Calculated properties

Q: What does MACE-MPA-0 (machine-learned potential) give for intermetallic LaCo3Pd2 in Cmmm, No. 65?
A: The lowest optical phonon at the zone centre (negative if imaginary) is 74.72 cm⁻¹.

Task: estimate the LDA result for La2NiSn in R3m.
Answer: volume 23 Å³/atom

Task: estimate the HSE06 result for the barium calcium beryllium antimonide BaCaBeSb2 in Cmc2_1, No. 36 (-1.6% (100) biaxial strain).
Answer: calculated smallest direct gap 0.693 eV

Task: estimate the HISS result for intermetallic YMgAl in Imma, No. 74.
Answer: volume 23 Å³/atom